La2MoN2O2 [P-6m2, No. 187]
functional: PBEsol
remark: doubtful: it includes the strain energy of another functional's geometry
ΔH_f: -1.7 eV per atom

SeTeW [P6_3mc, No. 186]
functional: PBE+D3(BJ)
ΔH_f: -0.3 eV per atom

WVC2 [Pmm2]
functional: PET-MAD-S 1.6 (machine-learned potential)
ΔH_f: -0.3 eV per atom

A15 Cr3Pt [Pm-3n, No. 223], initial space group Pm-3n
functional: revTPSS
ΔH_f: 0.0 eV per atom

CGeO5V [P3_1, No. 144]
functional: PBE+U
ΔH_f: -1.7 eV per atom

AuCuIn4Sn4 [C2, No. 5]
functional: PBE
ΔH_f: 0.0 eV per atom

gamma′-AlNi3
functional: r2SCAN
remark: doubtful: it includes the strain energy of another functional's geometry
ΔH_f: -0.4 eV per atom
measured: formation enthalpy = -153 kJ/mol, or -0.397 eV/atom (298 K, Knudsen effusion mass spectrometry)

Ga2InO6Y [R3, No. 146]
functional: MACE-MPA-0 (machine-learned potential)
ΔH_f: -2.3 eV per atom

Al2TeSe [R3m]
functional: revPBE+D3(BJ)
ΔH_f: -0.4 eV per atom

GaInSb2 [P3m1, No. 156]
functional: PW91
ΔH_f: -0.1 eV per atom

Ti3AlB2 [P63/mmc]
functional: PBE
ΔH_f: -0.4 eV per atom

CdMnO3 [I4/mcm]
functional: PBE
ΔH_f: -1.4 eV per atom